We ran HSE06 on ZnPd5As [P4/mmm, tetragonal] and found that its DOS within ~0.2 eV of E_F is 0.242 states/eV per atom, its Hill shear modulus is 57.52 GPa, its isotropic Young's modulus in the Voigt–Reuss–Hill (VRH) scheme is 154.0 GPa, its second-order elastic constant C11 is 217.8 GPa, its second-order elastic constant C12 is 131.6 GPa and its second-order elastic constant C13 is 130.6 GPa.
We ran PBEsol on RhAl [Cmme, orthorhombic] and found that its DOS within ~0.2 eV of E_F is 0.528 states/eV per atom.
When ω-Ti (+1.5% uniaxial strain along [0001], other dimensions held) is calculated with r2SCAN, the DOS within ~0.2 eV of E_F is 0.852 states/eV per atom, the average band velocity magnitude at E_F is 2.296 10⁵ m/s, the E_strain is 3.231 meV/atom and the tension-positive uniaxial stress is 3.880 GPa.
When LaTaSi [P4/nmm, tetragonal] is calculated with mBEEF (remark: doubtful), the DOS within ~0.2 eV of E_F is 0.566 states/eV per atom.
We ran r2SCAN on Fe3Co4Ge [P4/mmm, tetragonal] and found that its DOS within ~0.2 eV of E_F is 0.263 states/eV per atom, its spin polarization near the Fermi level is 17.91 % and its largest atomic spin magnetic moment is 3.160 Bohr magnetons.
When TaHfMo4 [P-3m1, trigonal] (on the lattice of TaNbMo4) is calculated with optB88-vdW, the DOS within ~0.2 eV of E_F is 0.702 states/eV per atom.
When TiS [P63/mmc] is calculated with TPSS, the DOS within ~0.2 eV of E_F is 0.547 states/eV per atom and the average band velocity magnitude at E_F is 2.666 10⁵ m/s.
When MgY3N [Pm-3m, cubic] (+3% biaxial strain in the (001) plane, other dimensions held) is calculated with PBEsol (remark: doubtful: the average over energy may be far from the value at the Fermi level itself, and can even change the other way), the DOS within ~0.2 eV of E_F is 1.076 states/eV per atom.
When HfTiMoCo [P4mm] (on the lattice of HfTiMoPt) is calculated with r2SCAN+rVV10, the DOS within ~0.2 eV of E_F is 0.887 states/eV per atom, the average band velocity magnitude at E_F is 3.780 10⁵ m/s, the spin polarization near the Fermi level is -1.75 % and the largest atomic spin magnetic moment is 1.356 Bohr magnetons.
We ran HSE06 on Ba3MgO [Pm-3m, cubic] and found that its DOS within ~0.2 eV of E_F is 0.693 states/eV per atom.
When SrCaCd2Sn2 [P3m1, trigonal] (on the lattice of SrCaZn2Sn2) is calculated with BEEF-vdW, the DOS within ~0.2 eV of E_F is 0.118 states/eV per atom.
When Lu2NS [R3m, rhombohedral] (on the lattice of Sc2NS) is calculated with LDA, the DOS within ~0.2 eV of E_F is 0.357 states/eV per atom and the average band velocity magnitude at E_F is 4.543 10⁵ m/s.
We ran vdW-DF2 on ScCu4Ga [Cmmm, orthorhombic] (on the lattice of YCu4Ga) and found that its DOS within ~0.2 eV of E_F is 0.543 states/eV per atom.
We ran r2SCAN on IrIn2 [I4/mcm] and found that its DOS within ~0.2 eV of E_F is 0.461 states/eV per atom, its Hill shear modulus is 44.36 GPa, its isotropic Young's modulus in the Voigt–Reuss–Hill (VRH) scheme is 116.3 GPa, its second-order elastic constant C11 is 154.0 GPa, its second-order elastic constant C12 is 103.6 GPa and its second-order elastic constant C13 is 59.83 GPa.
When HfPd [Cmcm] is calculated with WC, the DOS within ~0.2 eV of E_F is 0.664 states/eV per atom and the average band velocity magnitude at E_F is 3.049 10⁵ m/s.
When VPd2Cu [P4/mmm, tetragonal] is calculated with LDA, the DOS within ~0.2 eV of E_F is 0.853 states/eV per atom, the average band velocity magnitude at E_F is 3.489 10⁵ m/s, the Hill shear modulus is 86.88 GPa, the isotropic Young's modulus in the Voigt–Reuss–Hill (VRH) scheme is 230.1 GPa, the second-order elastic constant C11 is 352.4 GPa and the second-order elastic constant C12 is 127.3 GPa.
We ran PBEsol on La2ZnGa [Pmm2, orthorhombic] and found that its DOS within ~0.2 eV of E_F is 0.814 states/eV per atom, its average band velocity magnitude at E_F is 2.777 10⁵ m/s, its Hill shear modulus is 19.02 GPa, its isotropic Young's modulus in the Voigt–Reuss–Hill (VRH) scheme is 49.85 GPa, its directionally averaged bare plasma frequency is 3.128 eV and its ρ × λ (directional average) is 16.67 10⁻¹⁶ Ω m².
When Nb2TiSiC4 [P3m1, trigonal] is calculated with HSE06, the DOS within ~0.2 eV of E_F is 0.360 states/eV per atom, the Hill shear modulus is 78.33 GPa, the isotropic Young's modulus in the Voigt–Reuss–Hill (VRH) scheme is 208.0 GPa, the second-order elastic constant C11 is 325.9 GPa, the second-order elastic constant C12 is 127.5 GPa and the second-order elastic constant C13 is 138.3 GPa.
When Rh2Co3Ni [C2/m, monoclinic] (-1% uniaxial strain along [001]) is calculated with TM, the DOS within ~0.2 eV of E_F is 1.141 states/eV per atom, the spin polarization near the Fermi level is -39.35 % and the largest atomic spin magnetic moment is 1.914 Bohr magnetons.
When Cu4GaAl3 [P4/mmm, tetragonal] is calculated with PBEsol, the DOS within ~0.2 eV of E_F is 0.269 states/eV per atom.
When TaNbVN3 [Cm] is calculated with r2SCAN+SOC, the DOS within ~0.2 eV of E_F is 0.077 states/eV per atom.
When Zr2MoAu [P4/mmm, tetragonal] (+2.25% shear strain between [100] and [001]) is calculated with WC, the DOS within ~0.2 eV of E_F is 0.778 states/eV per atom, the average band velocity magnitude at E_F is 3.918 10⁵ m/s, the E_strain is 1.006 meV/atom and the τ is 0.839 GPa.
When V3C2N [Immm, orthorhombic] (+1.5% biaxial strain in the (001) plane, other dimensions held) is calculated with HSE06, the DOS within ~0.2 eV of E_F is 0.436 states/eV per atom.
We ran HSE06 on Pt3Rh [Pm-3m, cubic] and found that its DOS within ~0.2 eV of E_F is 1.308 states/eV per atom.
When Zr4CoAg [P4/mmm, tetragonal] is calculated with PBEsol, the DOS within ~0.2 eV of E_F is 0.695 states/eV per atom, the spin polarization near the Fermi level is -11.81 %, the Hill shear modulus is 46.20 GPa, the isotropic Young's modulus in the Voigt–Reuss–Hill (VRH) scheme is 123.0 GPa, the second-order elastic constant C11 is 194.2 GPa and the second-order elastic constant C12 is 78.28 GPa.
When fluorite-type AuAl2 is calculated with PBEsol, the DOS within ~0.2 eV of E_F is 0.305 states/eV per atom and the average band velocity magnitude at E_F is 10.91 10⁵ m/s.
When Hf2MoIn [P4/mmm, tetragonal] (at 4 GPa) is calculated with PBEsol, the DOS within ~0.2 eV of E_F is 0.551 states/eV per atom and the average band velocity magnitude at E_F is 4.350 10⁵ m/s.
When FeTe [P63/mmc, hexagonal] (on the lattice of PdTe) is calculated with r2SCAN-L, the DOS within ~0.2 eV of E_F is 1.943 states/eV per atom, the average band velocity magnitude at E_F is 1.719 10⁵ m/s, the spin polarization near the Fermi level is -66.98 % and the largest atomic spin magnetic moment is 2.891 Bohr magnetons. In the lab, unstrained FeTe (P4/nmm) shows an ordered moment of 2.3 μB (for Fe, approximate).
When Y2PtAg [P4/mmm, tetragonal] is calculated with PBEsol, the DOS within ~0.2 eV of E_F is 0.689 states/eV per atom, the average band velocity magnitude at E_F is 5.567 10⁵ m/s, the Hill shear modulus is 31.94 GPa, the isotropic Young's modulus in the Voigt–Reuss–Hill (VRH) scheme is 86.14 GPa, the second-order elastic constant C11 is 133.1 GPa and the second-order elastic constant C12 is 80.88 GPa.
We ran optPBE-vdW on TaNb3N4 [Cmm2, orthorhombic] and found that its DOS within ~0.2 eV of E_F is 0.092 states/eV per atom.
When CaAuSi2 [P63/mmc] is calculated with SOGGA, the DOS within ~0.2 eV of E_F is 0.332 states/eV per atom.
When CuAl2-type In2Cu [I4/mcm] is calculated with vdW-DF-C09, the DOS within ~0.2 eV of E_F is 0.365 states/eV per atom.